DFT results

Within PBEsol on r2SCAN geometries, interstitial W in Nb2N (space group P-31m) (remark: not checked against measurements; a lower, disordered structure isn't counted; it pushes an atom of N off its site) is found to have a W defect formation energy (reference: elemental bulk W) of 7.69 eV.
Within HSE06 on r2SCAN geometries, an Cu atom inserted into amorphous HfAl2O5 (q = -1, midgap Fermi level, mean over the most stable site in each supercell) (remark: not checked against measurements; a learned potential made the glass; the glass settled further in some cells) is found to have a solution energy relative to a free Cu atom of 0.47 eV.
one Ga interstitial in phosphorus-doped silica glass with one P per eight Si (q = +2, midgap Fermi level, mean over the most stable site in each supercell) was studied in HSE06 on r2SCAN geometries (remark: not checked against measurements; the glass is a bond-switching model), where its solution energy relative to a free Ga atom equals -0.03 eV.
Within r2SCAN+rVV10 on r2SCAN geometries, one excess K atom in hydrogenated a-SiCN at 39 at.% H (q = +1, midgap Fermi level, mean over the most stable site in each supercell) (remark: not checked against measurements; the glass is a bond-switching model; the glass settled further in some cells) is found to have a solution energy with respect to elemental bulk K of -0.95 eV and a solution energy relative to a free K atom of -1.87 eV.
I bound to the Cu vacancy in tetragonal CuAl2 (space group I4/mcm) (3 Cu and 10 Al around I, one Al hop giving V_Al + Al_Cu, vacancy E_f included, I uptake from HI with H2 evolution, removed Cu relative to its elemental phase) was studied in DFT-r2SCAN (remark: not checked against measurements), where its solution energy without ZPE correction equals 3.68 eV and its E_sol (with ZPE) equals 3.69 eV.
Within DFT-r2SCAN, P trapped at a vacancy of Ru in RuAl (space group Pm-3m) (P next to 7 Ru and 4 Al, one Al atom moved from its own site to a site of Ru, including the vacancy's formation, P taken from P2 gas, removed Ru referred to the pure element) (remark: not checked against measurements) is found to have a solution energy without ZPE correction of -1.17 eV and an E_sol (with ZPE) of -1.15 eV.
Within DFT-r2SCAN, H bound to the Si vacancy in cubic Ni3Si (space group Pm-3m) (H neighboring 3 Ni, incl. Si vacancy formation, μ_H from H2(g), μ_Si from pure Si) (remark: not checked against measurements) is found to have a solution energy without ZPE correction of 3.24 eV and an E_sol (with ZPE) of 3.30 eV.
One H2O molecule in non-crystalline ZrO2 (lowest-energy interstitial site of one cell, centre 2.1 Å from the nearest pristine host atom, shortest contact with the host H···O 1.40 Å) was studied in r2SCAN+rVV10 (remark: not checked against measurements; a learned potential made the glass; for the intact gas, which may also react with the glass), where its E_sol (vs. free gas, < 0 if bound) equals -0.90 eV and its ZPE term in the dissolution energy equals 0.10 eV.